Calculated properties

| compound | space group | system | method | result |
|---|---|---|---|---|
| α-As2Te3 | C2/m | Ca on As's site, on the 4i site with 3 Te neighbours at a mean 2.67 Å | HSE06 | Ca–Te nearest-neighbour bond length for charge +1 3.14 Å; Ca displacement from the ideal lattice site, charge state +1 0.66 Å; Ca–Te nearest-neighbour bond length for charge -1 3.09 Å; Ca displacement from the ideal lattice site, charge state -1 0.82 Å |
| zinc telluride (ZnTe) | F-43m | calcium-for-zinc substitution | DD-RSH-CAM | Ca–Te nearest-neighbour bond length for charge 0 2.88 Å; Ca displacement from the ideal lattice site, charge state 0 0.11 Å |